Relaxed structures from a DFT study of interstitial C near the interface of nitrided SiO2 on the polar faces of 4H-SiC

They can include metastable forms and reference structures, such as a clean host or a free molecule. Learned potentials proposed many of the starting structures, and made any amorphous part.

A periodic cell (C84H3N13O62Si122, charge -1, net moment 1 μB), relaxed in r2SCAN:
284
Lattice="11.0972 0 0 -0.4268 11.089 0 -0.4669 -0.38 26.8402" pbc="T T T"
C 7.791 0.713 0.613
Si 9.723 0.978 0.602
C 1.986 2.038 0.725
C 10.082 2.91 0.716
C 3.255 7.262 0.718
C 0.185 7.906 0.723
C 6.309 6.498 0.781
C 1.169 5.016 0.873
N 8.343 8.777 0.919
N 5.359 9.532 0.897
N 10.598 10.86 0.889
N 4.948 1.357 0.97
N 7.042 3.575 1.002
N 4.154 4.26 0.991
N 9.212 5.787 1.023
N 2.433 10.215 0.965
Si 4.993 7.829 1.312
Si 10.029 9.244 1.334
Si 7.051 10.009 1.288
Si 1.558 0.289 1.382
Si 6.621 1.881 1.445
Si 3.71 2.565 1.392
Si 0.694 3.281 1.42
Si 8.742 4.071 1.435
Si 2.899 5.483 1.436
Si 8.022 7.055 1.427
Si 1.965 8.523 1.363
Si 4.105 10.732 1.395
Si 5.805 4.753 1.456
Si -0.196 6.207 1.482
C 4.967 7.747 3.225
C 10.101 9.21 3.239
C 7.097 10.006 3.215
C 1.556 0.354 3.269
C 9.662 1.096 3.27
C 6.667 1.842 3.31
C 3.679 2.572 3.287
C 0.703 3.3 3.293
C 8.804 4.049 3.306
C 5.824 4.806 3.323
C 2.85 5.538 3.307
C -0.149 6.257 3.335
C 7.955 7.03 3.3
C 1.969 8.471 3.256
C 4.115 10.709 3.282
Si 8.821 10.502 3.844
Si 6.252 0.117 3.909
Si 3.256 0.846 3.912
Si 0.23 1.562 3.877
Si 8.415 2.289 3.889
Si 5.395 3.07 3.933
Si 2.409 3.799 3.919
Si 10.516 4.524 3.928
Si 7.536 5.294 3.928
Si 4.553 6.038 3.919
Si 1.561 6.76 3.92
Si 9.666 7.515 3.922
Si 6.679 8.278 3.877
Si 3.686 8.983 3.885
Si 0.694 9.719 3.889
C 6.259 0.113 5.811
C 3.275 0.851 5.81
C 0.293 1.584 5.798
C 8.389 2.332 5.808
C 5.407 3.076 5.819
C 2.424 3.812 5.809
C 10.529 4.541 5.815
C 7.539 5.299 5.816
C 4.559 6.041 5.81
C 1.568 6.768 5.814
C 9.672 7.51 5.811
C 6.676 8.257 5.79
C 3.693 8.981 5.795
C 0.709 9.714 5.792
C 8.816 10.444 5.78
Si 1.563 0.352 6.409
Si 9.675 1.084 6.388
Si 6.694 1.84 6.427
Si 3.706 2.579 6.423
Si 0.716 3.304 6.415
Si 8.814 4.054 6.414
Si 5.835 4.803 6.431
Si 2.856 5.539 6.422
Si -0.146 6.276 6.417
Si 7.963 7.025 6.424
Si 4.978 7.762 6.427
Si 1.989 8.492 6.431
Si 10.096 9.236 6.42
Si 7.119 9.974 6.419
Si 4.126 10.708 6.427
C 1.578 0.343 8.299
C 9.682 1.083 8.287
C 6.696 1.842 8.325
C 3.721 2.583 8.307
C 0.727 3.317 8.306
C 8.82 4.07 8.294
C 5.84 4.804 8.325
C 2.869 5.541 8.307
C -0.141 6.287 8.3
C 7.974 7.026 8.324
C 4.985 7.759 8.325
C 1.998 8.491 8.336
C 10.113 9.238 8.323
C 7.118 9.973 8.322
C 4.13 10.707 8.33
Si -0.123 -0.125 8.943
Si 7.982 0.61 8.942
Si 2.025 2.058 8.9
Si 10.086 2.816 8.874
Si 7.125 3.573 8.942
Si 1.155 5.073 8.898
Si 9.26 5.785 8.938
Si 8.407 8.754 8.95
Si 4.99 1.347 8.95
Si 4.137 4.307 8.954
Si 6.268 6.529 8.95
Si 3.281 7.259 8.962
Si 0.285 8.002 8.959
Si 5.414 9.478 8.957
Si 2.423 10.216 8.967
C 10.088 2.82 10.73
C 7.991 0.618 10.846
C 2.046 2.05 10.767
C 7.139 3.581 10.842
C 1.166 5.088 10.763
C 9.271 5.786 10.844
C 6.279 6.531 10.849
C -0.105 -0.113 10.857
C 4.993 1.35 10.852
C 4.149 4.311 10.867
C 3.283 7.253 10.873
C 0.283 8 10.874
C 8.419 8.764 10.851
C 5.417 9.47 10.863
C 2.428 10.211 10.887
Si 0.733 3.317 11.164
Si 9.713 1.128 11.445
Si 8.867 4.051 11.443
Si 7.994 7.034 11.447
Si 1.595 0.378 11.519
Si 6.703 1.857 11.451
Si 3.707 2.584 11.475
Si 5.869 4.809 11.481
Si 2.848 5.522 11.492
Si -0.12 6.259 11.492
Si 4.991 7.737 11.496
Si 1.99 8.476 11.497
Si 10.126 9.265 11.489
Si 7.125 9.985 11.468
Si 4.145 10.712 11.481
C 0.744 3.311 12.891
C 9.738 1.159 13.345
C 6.695 1.874 13.325
C 8.011 7.048 13.317
C 3.701 2.6 13.39
C 8.909 4.042 13.367
C 5.915 4.826 13.395
C 2.836 5.486 13.431
C -0.124 6.235 13.445
C 4.983 7.712 13.416
C 1.984 8.464 13.385
C 10.134 9.3 13.408
C 7.126 9.997 13.361
C 4.154 10.701 13.38
C 1.61 0.402 13.526
Si 0.369 1.824 13.918
Si 8.421 2.352 13.929
Si 2.223 3.723 13.903
Si -0.367 4.368 13.91
Si 7.671 5.322 13.936
Si 3.702 8.967 13.936
Si 6.278 0.151 13.969
Si 3.356 0.88 14.037
Si 5.438 3.127 13.993
Si 4.563 5.959 14.047
Si 9.693 7.57 13.967
Si 6.711 8.252 13.982
Si 8.825 10.542 13.957
Si 1.57 6.704 14.077
Si 0.748 9.723 14.093
C 0.742 3.293 15.213
H 6.716 8.241 15.465
O 8.424 2.203 15.571
O 7.953 5.45 15.557
O 3.523 8.902 15.562
O 8.588 10.739 15.595
N 6.349 0.418 15.719
O 3.69 0.979 15.662
O 4.574 5.705 15.693
N 9.539 7.763 15.683
N 5.416 3.129 15.755
N 0.8 9.383 15.843
N 1.625 6.733 15.852
Si 7.975 0.767 16.207
Si 5.115 1.489 16.303
H 0.727 3.271 16.302
Si 2.186 8.347 16.294
Si 8.988 6.322 16.446
Si 5.036 4.527 16.727
O 10.344 5.433 16.743
Si -0.572 8.755 16.706
Si 0.619 6.224 17.193
O 6.115 5.224 17.737
O 0.076 7.671 17.742
O 8.033 0.915 17.787
O 3.918 3.962 17.799
O 8.219 6.812 17.753
O 2.734 8.141 17.792
O 9.806 9.698 17.804
O 5.008 1.577 17.922
Si 6.872 6.407 18.537
O 1.153 5.621 18.627
Si 4.008 2.613 18.703
O 5.964 7.741 18.716
O 2.552 1.922 18.758
O 0.269 0.673 18.884
O 2.028 10.291 18.903
Si 2.53 8.783 19.244
O 6.026 10.439 19.242
Si 10.032 10.443 19.214
Si 7.684 0.411 19.271
Si 1.827 0.629 19.352
Si 5.569 8.948 19.728
O 8.573 10.74 19.799
O 7.439 5.885 19.95
Si 0.703 6.383 20.033
O 3.969 8.9 19.978
O 10.154 6.27 20.13
O 1.519 7.814 20.074
O 7.512 1.738 20.17
O 4.534 2.858 20.199
O -0.28 9.731 20.477
Si 8.809 5.587 20.765
O 8.915 3.959 20.867
O 1.882 0.594 20.977
O 6.348 8.668 21.107
Si 7.919 2.773 21.362
O 1.191 5.669 21.407
Si 5.079 2.657 21.707
Si 0.368 10.677 21.658
O 6.506 3.423 21.84
O 10.679 0.515 22.126
O 5.387 1.105 22.067
O 8.567 6.198 22.23
O 7.739 10.55 22.384
Si 6.688 9.339 22.528
O 8.636 1.975 22.582
O 3.966 3.153 22.753
Si 9.275 0.516 22.885
O 1.095 9.9 22.867
Si 1.288 5.814 23.014
O 5.337 9.886 23.207
O 7.321 8.217 23.444
Si 5.219 0.288 23.457
Si 7.72 6.67 23.504
O 2.35 6.949 23.451
O 1.819 4.403 23.567
O 3.648 0.209 23.741
O 6.394 5.758 23.677
O -0.106 6.183 23.729
Si 3.176 3.691 24.053
Si 1.972 10.378 24.161
O 9.763 0.107 24.397
O 6.044 0.973 24.683
O 4.578 7.356 24.71
O 4.197 4.715 24.773
Si 5.29 5.9 24.844
O 8.633 6.636 24.812
Si 2.978 7.553 24.81
O 2.543 9.089 24.925
O 1.493 0.189 25.129
O 2.656 2.555 25.078
Si 10.11 6.103 25.092
O -0.04 2.3 25.194
O 8.139 2.488 25.299
O 9.911 4.527 25.404
C 8.959 0.104 25.495
Si 7.397 0.975 25.608
Si 1.397 1.707 25.692
Si 9.659 2.969 25.766
O 2.512 6.718 26.126
O -0.289 7.153 26.138
O 6.112 5.875 26.224
H 0.735 4.655 26.621

A periodic cell (C84H3N13O62Si122), relaxed in r2SCAN:
284
Lattice="11.0972 0 0 -0.4268 11.089 0 -0.4669 -0.38 26.8402" pbc="T T T"
C 8.04 0.669 0.485
C 2.049 2.053 0.733
C 3.306 7.282 0.694
C 0.228 7.931 0.698
C 10.151 2.931 0.803
C 6.355 6.505 0.76
N 5.028 1.365 0.91
C 1.235 5.047 0.871
N 8.395 8.761 0.901
N 5.428 9.554 0.862
N 2.472 10.237 0.944
N 10.577 10.961 0.909
N 7.12 3.6 0.959
N 4.215 4.274 0.974
N 9.27 5.811 1.009
Si 7.133 9.995 1.239
Si 9.749 1.119 1.298
Si 6.718 1.883 1.303
Si 5.047 7.845 1.285
Si 2.015 8.54 1.338
Si 10.065 9.275 1.301
Si 1.604 0.314 1.372
Si 3.784 2.578 1.366
Si 0.784 3.323 1.438
Si 8.796 4.124 1.433
Si 5.864 4.764 1.435
Si 2.966 5.505 1.426
Si 8.066 7.06 1.411
Si 4.163 10.747 1.358
Si -0.14 6.236 1.475
C 9.703 1.123 3.208
C 6.736 1.842 3.217
C 5.011 7.764 3.201
C 2.01 8.488 3.234
C 10.145 9.228 3.213
C 7.149 10.019 3.179
C 4.162 10.724 3.247
C 1.6 0.368 3.258
C 3.735 2.581 3.26
C 0.764 3.325 3.3
C 8.849 4.078 3.3
C 5.876 4.817 3.301
C 2.902 5.555 3.295
C -0.102 6.276 3.324
C 7.997 7.044 3.284
Si 8.855 10.478 3.844
Si 6.299 0.132 3.869
Si 3.309 0.86 3.894
Si 0.317 1.594 3.886
Si 8.425 2.34 3.883
Si 5.451 3.076 3.89
Si 2.474 3.82 3.915
Si 10.564 4.551 3.928
Si 7.575 5.317 3.925
Si 4.602 6.053 3.905
Si 1.609 6.777 3.911
Si 9.707 7.528 3.909
Si 6.718 8.289 3.858
Si 3.729 8.998 3.865
Si 0.74 9.729 3.878
C 6.292 0.132 5.776
C 3.306 0.866 5.788
C 0.315 1.6 5.779
C 8.427 2.343 5.78
C 5.45 3.084 5.784
C 2.464 3.827 5.799
C 10.563 4.562 5.806
C 7.572 5.317 5.805
C 4.596 6.056 5.794
C 1.603 6.784 5.801
C 9.703 7.53 5.795
C 6.71 8.277 5.769
C 3.726 8.998 5.774
C 0.742 9.729 5.776
C 8.851 10.473 5.753
Si 1.596 0.364 6.399
Si 9.704 1.104 6.393
Si 6.722 1.852 6.413
Si 3.744 2.594 6.41
Si 0.751 3.329 6.41
Si 8.847 4.076 6.407
Si 5.867 4.816 6.42
Si 2.891 5.557 6.417
Si -0.114 6.298 6.413
Si 7.992 7.044 6.418
Si 5.009 7.778 6.417
Si 2.023 8.507 6.423
Si 10.131 9.252 6.412
Si 7.143 9.993 6.403
Si 4.157 10.723 6.411
C 1.596 0.363 8.281
C 9.701 1.102 8.274
C 6.718 1.859 8.306
C 3.745 2.601 8.291
C 0.748 3.334 8.292
C 8.839 4.086 8.281
C 5.859 4.818 8.311
C 2.889 5.56 8.298
C -0.122 6.306 8.291
C 7.992 7.043 8.313
C 5.003 7.775 8.311
C 2.017 8.509 8.323
C 10.13 9.258 8.307
C 7.138 9.992 8.3
C 4.152 10.724 8.31
Si -0.106 -0.107 8.935
Si 7.997 0.627 8.934
Si 5.008 1.364 8.94
Si 2.045 2.078 8.89
Si 10.104 2.836 8.869
Si 7.141 3.59 8.937
Si 1.174 5.094 8.895
Si 9.278 5.803 8.935
Si 6.282 6.545 8.946
Si 8.422 8.771 8.941
Si 5.431 9.493 8.947
Si 4.155 4.325 8.95
Si 3.298 7.278 8.96
Si 0.302 8.02 8.954
Si 2.441 10.234 8.956
C 10.094 2.838 10.72
C -0.102 -0.096 10.842
C 7.995 0.635 10.834
C 4.999 1.367 10.837
C 2.051 2.071 10.754
C 7.145 3.599 10.833
C 1.171 5.109 10.758
C 9.279 5.804 10.84
C 6.281 6.547 10.845
C 8.421 8.781 10.837
C 4.153 4.331 10.861
C 3.286 7.273 10.87
C 0.287 8.02 10.866
C 5.421 9.486 10.85
C 2.43 10.231 10.87
Si 0.739 3.337 11.16
Si 9.716 1.146 11.441
Si 6.706 1.875 11.446
Si 8.872 4.067 11.443
Si 7.996 7.051 11.445
Si 1.595 0.397 11.507
Si 3.711 2.603 11.468
Si 5.871 4.824 11.484
Si 2.85 5.544 11.498
Si -0.115 6.28 11.498
Si 4.992 7.755 11.501
Si 1.99 8.499 11.498
Si 10.124 9.283 11.482
Si 7.126 10.002 11.46
Si 4.147 10.727 11.469
C 0.738 3.335 12.886
C 9.729 1.176 13.34
C 6.687 1.889 13.316
C 8.001 7.064 13.311
C 7.113 10.015 13.35
C 3.692 2.616 13.378
C 8.905 4.057 13.365
C 5.907 4.837 13.4
C 2.826 5.511 13.44
C 4.969 7.73 13.427
C 1.968 8.493 13.387
C 10.114 9.318 13.393
C 4.139 10.716 13.361
C 1.594 0.422 13.5
C -0.125 6.26 13.459
Si 0.361 1.845 13.909
Si 8.41 2.365 13.929
Si 2.216 3.742 13.901
Si -0.371 4.39 13.913
Si 7.664 5.337 13.934
Si 3.683 8.99 13.948
Si 6.257 0.165 13.954
Si 3.336 0.893 14.011
Si 5.426 3.134 13.998
Si 9.677 7.593 13.974
Si 6.701 8.27 13.982
Si 8.808 10.559 13.952
Si 4.554 5.97 14.062
Si 1.57 6.743 14.102
Si 0.715 9.753 14.086
C 0.737 3.307 15.208
H 6.713 8.265 15.463
O 3.637 0.973 15.637
O 8.394 2.2 15.569
O 7.944 5.463 15.552
O 3.477 8.956 15.573
O 8.562 10.744 15.59
N 6.303 0.418 15.701
O 4.55 5.69 15.704
N 9.495 7.797 15.688
N 5.376 3.111 15.762
N 0.719 9.451 15.84
N 1.628 6.818 15.886
Si 7.928 0.763 16.194
Si 5.053 1.472 16.301
H 0.721 3.281 16.298
Si 2.12 8.466 16.322
Si 8.969 6.342 16.447
Si 4.995 4.502 16.741
O 10.341 5.467 16.724
Si 10.456 8.804 16.73
Si 0.598 6.277 17.194
O 6.09 5.185 17.74
O 0.021 7.706 17.742
O 7.934 0.88 17.772
O 3.874 3.935 17.813
O 8.184 6.799 17.755
O 4.872 1.526 17.915
O 2.569 8.488 17.854
O 9.738 9.691 17.886
Si 6.83 6.388 18.526
O 1.147 5.68 18.623
Si 3.928 2.589 18.732
O 5.895 7.707 18.675
O 0.184 0.674 18.877
O 2.44 1.989 18.924
Si 7.556 0.4 19.256
O 5.933 10.387 19.265
Si 9.927 10.486 19.283
Si 2.426 8.895 19.399
O 1.996 10.453 19.442
Si 1.638 0.777 19.596
Si 5.494 8.88 19.724
O 8.461 10.802 19.826
O 7.391 5.893 19.952
Si 0.655 6.399 20.034
O 3.911 8.807 20.036
O 7.343 1.76 20.096
O 10.112 6.247 20.114
O 1.384 7.869 20.116
O 4.523 2.806 20.208
Si 8.769 5.553 20.733
O -0.477 9.893 20.666
O 8.863 3.922 20.784
O 6.284 8.537 21.087
O 1.333 0.963 21.192
Si 7.844 2.756 21.281
O 1.167 5.658 21.388
Si 5.069 2.626 21.711
O 6.469 3.433 21.83
Si 0.539 -0.286 21.903
O 5.411 1.083 22.11
O 8.559 6.115 22.226
O 7.62 10.427 22.362
O 8.557 1.914 22.459
Si 6.589 9.202 22.51
O 3.953 3.115 22.754
O 1.206 10.015 22.809
O 10.46 0.238 22.876
Si 1.277 5.778 22.992
Si 8.878 0.478 23.154
O 5.243 9.788 23.181
O 2.337 6.912 23.436
Si 5.268 0.231 23.48
O 1.807 4.368 23.55
Si 7.705 6.562 23.498
O 7.247 8.1 23.451
O 6.391 5.637 23.681
O -0.113 6.125 23.728
O 3.72 0.253 23.869
Si 3.163 3.662 24.04
Si 2.035 10.383 24.153
O 10.091 9.014 24.338
O 6.194 0.824 24.694
O 4.592 7.303 24.665
O 4.174 4.677 24.789
Si 5.285 5.843 24.832
O 8.627 6.507 24.81
Si 2.996 7.524 24.771
O 2.579 9.062 24.881
O 2.65 2.535 25.079
Si 10.126 6.03 25.095
C 9.338 9.352 25.106
O 1.531 0.122 25.174
O -0.034 2.137 25.225
Si 7.723 0.822 25.316
O 8.322 2.367 25.318
O 10.009 4.455 25.461
Si 1.445 1.647 25.708
Si 9.767 2.907 25.834
O 2.539 6.721 26.115
O -0.266 7.082 26.141
O 6.125 5.862 26.206
H 0.808 4.676 26.621

A periodic cell (C84H3N13O62Si122), relaxed in r2SCAN:
284
Lattice="11.0972 0 0 -0.4268 11.089 0 -0.4669 -0.38 26.8402" pbc="T T T"
C 7.915 0.69 0.682
C 2.008 2.069 0.747
C 3.251 7.286 0.715
C 0.168 7.941 0.692
C 10.087 2.925 0.814
C 6.307 6.517 0.769
C 1.174 5.055 0.874
N 8.322 8.776 0.94
N 5.371 9.563 0.902
N 10.516 10.991 0.94
N 4.974 1.379 0.959
N 7.067 3.601 0.988
N 4.162 4.284 0.991
N 9.215 5.823 1.029
N 2.419 10.252 0.964
Si 4.994 7.85 1.305
Si 1.958 8.55 1.346
Si 10.002 9.293 1.278
Si 7.064 9.995 1.325
Si 1.55 0.332 1.388
Si 9.69 1.131 1.366
Si 6.643 1.902 1.411
Si 3.732 2.591 1.397
Si 0.727 3.33 1.442
Si 8.747 4.132 1.449
Si 5.813 4.776 1.448
Si 2.909 5.512 1.441
Si 8.012 7.074 1.434
Si 4.108 10.757 1.391
Si -0.194 6.25 1.484
C 4.968 7.769 3.221
C 1.967 8.495 3.244
C 10.102 9.236 3.215
C 7.098 10.018 3.237
C 1.557 0.379 3.275
C 9.659 1.131 3.256
C 6.677 1.862 3.291
C 3.69 2.592 3.288
C 0.718 3.331 3.309
C 8.807 4.082 3.318
C 5.832 4.827 3.318
C 2.854 5.56 3.309
C -0.145 6.283 3.334
C 7.953 7.049 3.306
C 4.117 10.732 3.277
Si 6.25 0.138 3.913
Si 3.265 0.868 3.917
Si 0.278 1.602 3.911
Si 8.382 2.351 3.92
Si 5.4 3.093 3.931
Si 2.427 3.827 3.931
Si 10.523 4.558 3.94
Si 7.534 5.323 3.942
Si 4.558 6.059 3.921
Si 1.566 6.784 3.922
Si 9.667 7.538 3.918
Si 6.674 8.288 3.892
Si 3.685 9.003 3.883
Si 0.696 9.736 3.886
Si 8.817 10.477 3.872
C 6.259 0.134 5.809
C 3.276 0.87 5.809
C 0.287 1.604 5.8
C 8.397 2.347 5.809
C 5.415 3.093 5.815
C 2.43 3.831 5.814
C 10.533 4.565 5.819
C 7.542 5.319 5.822
C 4.564 6.059 5.809
C 1.572 6.787 5.812
C 9.673 7.534 5.807
C 6.678 8.275 5.795
C 3.695 9 5.791
C 0.712 9.733 5.787
C 8.822 10.474 5.777
Si 1.568 0.366 6.415
Si 9.677 1.105 6.412
Si 6.691 1.857 6.437
Si 3.712 2.598 6.43
Si 0.722 3.332 6.425
Si 8.819 4.08 6.424
Si 5.837 4.822 6.439
Si 2.861 5.56 6.428
Si -0.142 6.301 6.423
Si 7.966 7.045 6.433
Si 4.979 7.779 6.434
Si 1.993 8.51 6.435
Si 10.105 9.253 6.426
Si 7.115 9.993 6.425
Si 4.126 10.725 6.432
C 1.579 0.36 8.296
C 9.685 1.1 8.291
C 6.699 1.859 8.325
C 3.725 2.599 8.307
C 0.73 3.332 8.305
C 8.822 4.085 8.295
C 5.842 4.819 8.325
C 2.871 5.558 8.307
C -0.138 6.305 8.3
C 7.976 7.042 8.325
C 4.986 7.774 8.325
C 2 8.508 8.334
C 10.115 9.256 8.32
C 7.122 9.99 8.318
C 4.133 10.723 8.328
Si -0.119 -0.11 8.949
Si 7.982 0.625 8.948
Si 2.029 2.074 8.903
Si 10.089 2.834 8.881
Si 7.126 3.59 8.948
Si 1.159 5.091 8.902
Si 9.263 5.802 8.943
Si 4.992 1.362 8.954
Si 4.139 4.323 8.96
Si 6.269 6.544 8.956
Si 3.283 7.275 8.967
Si 0.288 8.018 8.963
Si 8.41 8.769 8.954
Si 5.416 9.492 8.96
Si 2.426 10.231 8.97
C 10.09 2.833 10.73
C 7.992 0.63 10.844
C 4.995 1.362 10.85
C 2.048 2.062 10.765
C 7.141 3.594 10.841
C 1.168 5.101 10.763
C 9.273 5.799 10.842
C 6.28 6.543 10.849
C 8.421 8.777 10.848
C -0.103 -0.101 10.855
C 4.15 4.323 10.867
C 3.284 7.265 10.873
C 0.285 8.013 10.872
C 5.419 9.482 10.861
C 2.428 10.224 10.884
Si 0.736 3.329 11.167
Si 9.716 1.141 11.447
Si 8.869 4.063 11.447
Si 7.995 7.046 11.449
Si 1.597 0.39 11.522
Si 6.704 1.869 11.452
Si 3.709 2.596 11.477
Si 5.87 4.821 11.486
Si 2.85 5.534 11.497
Si -0.118 6.27 11.494
Si 4.993 7.748 11.501
Si 1.991 8.489 11.5
Si 10.128 9.277 11.491
Si 7.127 9.996 11.468
Si 4.146 10.723 11.481
C 0.746 3.321 12.892
C 9.739 1.168 13.342
C 6.696 1.882 13.32
C 8.012 7.057 13.314
C 3.701 2.608 13.389
C 8.911 4.051 13.364
C 5.916 4.833 13.397
C 2.837 5.495 13.431
C -0.122 6.244 13.442
C 4.984 7.72 13.419
C 1.985 8.473 13.384
C 10.136 9.308 13.404
C 7.128 10.005 13.355
C 4.154 10.708 13.375
C 1.61 0.411 13.523
Si 0.37 1.834 13.918
Si 8.421 2.36 13.925
Si 2.224 3.732 13.905
Si -0.366 4.377 13.912
Si 7.672 5.331 13.935
Si 3.702 8.975 13.939
Si 6.278 0.157 13.961
Si 3.356 0.887 14.034
Si 5.438 3.132 13.993
Si 9.694 7.578 13.965
Si 6.713 8.261 13.983
Si 8.826 10.55 13.953
Si 4.563 5.964 14.056
Si 1.571 6.712 14.078
Si 0.748 9.731 14.094
C 0.743 3.3 15.213
H 6.722 8.253 15.465
O 8.421 2.208 15.565
O 7.957 5.457 15.552
O 3.521 8.912 15.564
O 8.591 10.744 15.588
N 6.348 0.415 15.705
O 3.688 0.978 15.658
O 4.57 5.695 15.699
N 9.54 7.769 15.678
N 5.413 3.122 15.753
N 1.626 6.74 15.849
N 0.798 9.391 15.841
Si 7.973 0.769 16.193
Si 5.116 1.481 16.297
H 0.727 3.277 16.302
Si 2.184 8.354 16.293
Si 8.995 6.326 16.441
Si 5.044 4.516 16.731
O 10.35 5.436 16.733
Si -0.574 8.759 16.703
Si 0.621 6.228 17.192
O 6.145 5.204 17.719
O 0.074 7.675 17.739
O 8.015 0.913 17.77
O 3.953 3.951 17.832
O 8.23 6.814 17.751
O 2.721 8.14 17.792
O 9.798 9.698 17.801
O 5.021 1.556 17.916
Si 6.871 6.408 18.511
O 1.148 5.622 18.627
O 5.935 7.729 18.639
O 2.558 1.915 18.722
Si 4.024 2.584 18.709
O 0.275 0.683 18.855
O 2.017 10.285 18.919
Si 2.515 8.774 19.247
O 6.033 10.411 19.243
Si 10.034 10.464 19.196
Si 7.665 0.411 19.25
Si 1.828 0.638 19.334
Si 5.553 8.912 19.679
O 8.585 10.795 19.78
O 7.418 5.921 19.945
Si 0.688 6.377 20.032
O 3.961 8.885 19.966
O 7.452 1.746 20.131
O 10.138 6.283 20.111
O 1.507 7.806 20.085
O 4.523 2.752 20.226
O -0.291 9.763 20.478
Si 8.794 5.594 20.735
O 8.891 3.961 20.796
O 1.871 0.634 20.963
O 6.333 8.559 21.045
Si 7.882 2.795 21.298
O 1.144 5.648 21.413
Si 0.363 10.717 21.647
Si 5.088 2.625 21.733
O 6.486 3.451 21.81
O 10.664 0.559 22.113
O 5.465 1.113 22.188
O 8.572 6.152 22.225
O 7.637 10.568 22.189
Si 6.675 9.288 22.427
O 8.594 1.98 22.518
Si 9.191 0.498 22.717
O 3.971 3.128 22.765
O 1.097 9.952 22.861
Si 1.245 5.752 23.021
O 5.325 9.801 23.137
O 7.414 8.246 23.372
Si 5.271 0.202 23.512
Si 7.727 6.674 23.478
O 2.279 6.911 23.467
O 1.82 4.352 23.559
O 6.363 5.816 23.647
O 3.698 0.166 23.803
O -0.149 6.036 23.772
Si 3.188 3.677 24.055
O 9.584 -0.269 24.17
Si 1.981 10.367 24.167
O 4.534 7.363 24.701
O 6.135 0.715 24.803
O 4.199 4.719 24.766
Si 5.274 5.923 24.828
O 8.595 6.567 24.814
Si 2.931 7.525 24.804
O 2.484 9.053 24.933
O 2.686 2.546 25.102
Si 10.051 5.995 25.122
O 1.519 0.168 25.163
O -0.015 2.21 25.228
C 8.458 10.393 25.185
O 8.361 2.05 25.298
O 9.803 4.408 25.456
Si 7.55 0.633 25.644
Si 1.446 1.685 25.717
Si 9.698 2.83 25.824
O 2.498 6.695 26.136
O -0.32 7.071 26.14
O 6.102 5.904 26.21
H 0.747 4.681 26.623
